Simulation summary

According to r2SCAN, NbYTlO2 (space group I4/mmm, No. 139) has a ΔHf of -2.16 eV atom⁻¹.
According to r2SCAN, NaCaCd2GeBi (space group P21/m, No. 11) has a net magnetic moment μ of 0.00 μB per atom.
According to r²SCAN+U, VInO3 (space group P2/c, No. 13) has a net magnetic moment μ of 0.00 μB per atom.
According to r2SCAN, TcTi2O6 (space group C2/m, No. 12) has a net magnetic moment μ of 0.00 μB per atom.